Simulation summary

BaInAl (Pnma) by r2SCAN => bare Drude plasma energy 1.91 eV, unscreened plasma energy (minimum over polarisation directions) 1.49 eV, lowest plasmon energy 10.76 eV, total solar absorptance of an opaque surface 43 %, daylight transmittance of a 10 nm film 16 %, hyperbolic window width 0.00 eV
V2WMo (P4/mmm) by r2SCAN => bare Drude plasma energy 7.67 eV, lowest plasmon energy 11.57 eV, −Re(ε)/Im(ε) at a wavelength of 633 nm 0.00, total solar absorptance of an opaque surface 34 %, daylight transmittance of a 10 nm film 16 %, hyperbolic window width 0.00 eV
Fe$_{4}$CoSi (P4/mmm) by r2SCAN => bare Drude plasma energy 3.53 eV, unscreened plasma energy (minimum over polarisation directions) 0.98 eV, lowest plasmon energy 18.53 eV, −Re(ε)/Im(ε) at a wavelength of 633 nm 0.01, total solar absorptance of an opaque surface 40 %, daylight transmittance of a 10 nm film 18 %
YPd4Au5 (C2/m) by r2SCAN => bare Drude plasma energy 4.40 eV, unscreened plasma energy (minimum over polarisation directions) 3.75 eV, −Re(ε)/Im(ε) at a wavelength of 633 nm 0.22, total solar absorptance of an opaque surface 39 %, daylight transmittance of a 10 nm film 26 %, hyperbolic window width 0.00 eV
HfPd$_{3}$Pt$_{4}$ (Immm) by r2SCAN => bare Drude plasma energy 4.48 eV, unscreened plasma energy (minimum over polarisation directions) 3.15 eV, lowest plasmon energy 22.14 eV, −Re(ε)/Im(ε) at a wavelength of 633 nm 0.26, total solar absorptance of an opaque surface 34 %, daylight transmittance of a 10 nm film 18 %
Mg3Rh3CuZn2 (P-62m) by r2SCAN => bare Drude plasma energy 5.00 eV, unscreened plasma energy (minimum over polarisation directions) 3.99 eV, lowest plasmon energy 13.94 eV, −Re(ε)/Im(ε) at a wavelength of 633 nm 0.31, total solar absorptance of an opaque surface 40 %, daylight transmittance of a 10 nm film 34 %
Y$_{6}$FeAl$_{2}$ (P-62m) by r2SCAN => bare Drude plasma energy 2.40 eV, unscreened plasma energy (minimum over polarisation directions) 1.59 eV, lowest plasmon energy 13.01 eV, −Re(ε)/Im(ε) at a wavelength of 633 nm 0.12, total solar absorptance of an opaque surface 47 %, daylight transmittance of a 10 nm film 38 %
Y2PdAu3Ge4 (P-4m2) by r2SCAN => bare Drude plasma energy 3.94 eV, unscreened plasma energy (minimum over polarisation directions) 3.05 eV, lowest plasmon energy 14.27 eV, −Re(ε)/Im(ε) at a wavelength of 633 nm 0.14, total solar absorptance of an opaque surface 41 %, daylight transmittance of a 10 nm film 25 %
Co8Al (I4/mmm) by r2SCAN => bare Drude plasma energy 5.43 eV, unscreened plasma energy (minimum over polarisation directions) 5.08 eV, lowest plasmon energy 12.95 eV, −Re(ε)/Im(ε) at a wavelength of 633 nm 0.45, total solar absorptance of an opaque surface 31 %, daylight transmittance of a 10 nm film 21 %
HfMoGa$_{2}$ (Pnma) by r2SCAN => bare Drude plasma energy 2.81 eV, unscreened plasma energy (minimum over polarisation directions) 2.18 eV, lowest plasmon energy 17.90 eV, total solar absorptance of an opaque surface 46 %, daylight transmittance of a 10 nm film 22 %, hyperbolic window width 0.00 eV
Zr$_{12}$ZnIn$_{3}$ (P4/mmm) by r2SCAN => bare Drude plasma energy 3.30 eV, lowest plasmon energy 15.89 eV, −Re(ε)/Im(ε) at a wavelength of 633 nm 0.16, total solar absorptance of an opaque surface 38 %, daylight transmittance of a 10 nm film 22 %, hyperbolic window width 0.00 eV
Nb$_{5}$C$_{2}$ (C2/c) by r2SCAN => bare Drude plasma energy 2.63 eV, unscreened plasma energy (minimum over polarisation directions) 2.39 eV, lowest plasmon energy 21.39 eV, total solar absorptance of an opaque surface 42 %, daylight transmittance of a 10 nm film 21 %, hyperbolic window width 0.00 eV